Simulation summary

TiHfMg2O6 (Pmm2, #25) / DFT (r2SCAN) (remark: doubtful: it includes the strain energy of another functional's geometry) / formation energy per atom: -3.1 eV per atom